Q: What does r²SCAN+rVV10 give for monoclinic Ba-Ni-Ga compound BaNiGa (space group C2/m, No. 12)?
A: The plasma energy is 1.80 eV, the vF,rms is 2.79 ×10⁵ m/s, the ρλ is 44.5 ×10⁻¹⁶ Ω m², the lowest plasma frequency ωp is 1.37 eV, the largest principal value of ωp is 2.11 eV and the electrical resistivity times electron mean free path (ρ·λ) for transport along the best axis is 32.5 ×10⁻¹⁶ Ω m².